DFT results

| Crystal | Space group | Functional | Remark | Computed band gap [eV] | experimental value |
|---|---|---|---|---|---|
| NiPd₃Zn₁₂ intermetallic | P4/mmm, tetragonal | r²SCAN | - | 0.00 | - |
| Ba₆ClS₅ | C2/m, monoclinic | r2SCAN+rVV10 | - | 0.00 | - |
| Na2CaMg(PO4)2 | P21/c | HSE06 | - | 7.18 | - |
| Sc6MnSb2 | P-62m | r²SCAN | - | 0.00 | - |
| samarium lutetium sulfide SmLuS₃ | Cmcm, orthorhombic | HSE06 | 4f levels left out | 1.51 | - |
| C₄CdN₄Se₄Zn | I4̄, tetragonal | r²SCAN | - | 3.56 | - |
| MgMnO3 | Pnma | HSE06 | - | 2.52 | - |
| plutonium tin bromide PuSnBr₅ | P2₁/m, monoclinic | HSE06 | - | 2.80 | - |
| KYbO2 | P63/mmc | r²SCAN | - | 0.61 | - |
| Bi2Fe4O9 | Pbam | HSE06 | - | 3.59 | optical gap 2.13 eV (mullite-type, powder, direct transition, calcined above 873 K, diffuse reflectance) |
| Ag₃Br₆I₂U | C2/m, monoclinic | HSE06 | - | 1.49 | - |
| B₂CuO₆Sn | P1̄, triclinic | r²SCAN | - | 1.36 | - |